Computed values

When Zn2Cd2Mg2Se5S [#5] is calculated with r2SCAN-L (remark: doubtful: it includes the strain energy of another functional's geometry), the ΔHf is -0.97 eV atom⁻¹.

When Al4PAsSb2 [#38] is calculated with DFT (PBEsol), the ΔHf is -0.26 eV atom⁻¹.

When Pb3S2Se [#139] is calculated with DFT (PBEsol), the ΔHf is -0.54 eV atom⁻¹.

We ran AM05 on KNa4I5 (potassium sodium iodide) [#166] and found that its ΔHf is -1.35 eV atom⁻¹.

When MgSc3FeCo [I4/mmm] is calculated with r2SCAN+rVV10, the ΔHf is -0.09 eV atom⁻¹.

When Pb5Si3 (lead silicide) [#38] is calculated with WC (remark: doubtful: it includes the strain energy of another functional's geometry), the ΔHf is 0.39 eV atom⁻¹.

We ran MACE-MPA-0 (machine-learned potential) on NbTiCN [#25] and found that its ΔHf is -0.69 eV atom⁻¹.

When CuInTe2 (copper indium telluride) [#160] is calculated with MACE-MPA-0 (machine-learned potential), the ΔHf is -0.26 eV atom⁻¹. Measurements on CuInTe2 (I-42d) find a formation enthalpy of -107.1 kJ/mol.

When LaAu2Zn2B (lanthanum gold zinc boride) [#123] is calculated with r2SCAN meta-GGA, the ΔHf is -0.24 eV atom⁻¹.

When VN (vanadium nitride) [#189] is calculated with TPSS (remark: doubtful: it includes the strain energy of another functional's geometry), the ΔHf is -1.03 eV atom⁻¹. In experiments on VN (Fm-3m), the formation enthalpy is -52 kcal/mol (298 K).

When MgCaZn3Se5 (magnesium calcium zinc selenide) [#44] is calculated with DFT (PBEsol), the ΔHf is -0.96 eV atom⁻¹.

When intermetallic Sr2ZnGa3 [#25] is calculated with DFT (PBEsol) (remark: doubtful: it relaxed to a cell whose proportions differ from the given one's by over 8%), the ΔHf is -0.43 eV atom⁻¹.

When W3VC4 (tungsten vanadium carbide) [#35] is calculated with revTPSS, the ΔHf is -0.25 eV atom⁻¹.

When CaBi2SnO6 [R3] is calculated with HSE06 hybrid DFT, the ΔHf is -1.66 eV atom⁻¹.

When intermetallic MoNi2Zn [#123] is calculated with vdW-DF-cx, the ΔHf is -0.19 eV atom⁻¹.

When HgMg4SeTe4 [#82] is calculated with WC (remark: doubtful: it includes the strain energy of another functional's geometry), the ΔHf is -0.77 eV atom⁻¹.